Simulation summary

At the DFT-r2SCAN level, LuNiGa4 (space group Cmcm, no. 63) shows a ⟨V_Bader⟩(Lu) of 15.0 Å3, a ⟨V_Bader⟩(Ni) of 14.4 Å3 and a ⟨V_Bader⟩(Ga) of 17.1 Å3.
According to DFT-r2SCAN, PaPdP2 (space group I4/mmm) has a ⟨V_Bader⟩(Pa) of 18.4 Å3, a ⟨V_Bader⟩(Pd) of 15.6 Å3 and a ⟨V_Bader⟩(P) of 18.1 Å3.
According to DFT-r2SCAN, Hg2Ta2F11 (space group C2/c, no. 15) has a ⟨V_Bader⟩(Hg) of 28.9 Å3, a ⟨V_Bader⟩(Ta) of 8.8 Å3 and a ⟨V_Bader⟩(F) of 15.7 Å3.
According to r²SCAN+rVV10, Y4Te2SeS4 (space group C2/m, no. 12) has a ⟨V_Bader⟩(Y) of 14.9 Å3, a ⟨V_Bader⟩(Te) of 38.9 Å3, a ⟨V_Bader⟩(Se) of 39.5 Å3 and a ⟨V_Bader⟩(S) of 28.6 Å3.